First-principles data

crystal & space group & system & functional & energy in LDA above the lower structure in its try's report [meV per atom] \\
\hline
Na3POS3 & R3m & compare: structure & LDA against the same structure & 15 \\